Simulation summary

SnSi4Ge2C (space group Cm)
functional: DFT-r2SCAN
average distance from Si to the nearest atom: 2.166 Å
average distance from Ge to the nearest atom: 2.191 Å

Ca3SeSi2C (space group Cmmm, No. 65)
functional: DFT-r2SCAN
average distance from Si to the nearest atom: 1.757 Å

Ca3SeSiC2 (space group Cmmm, No. 65)
functional: DFT-r2SCAN
average distance from Si to the nearest atom: 1.709 Å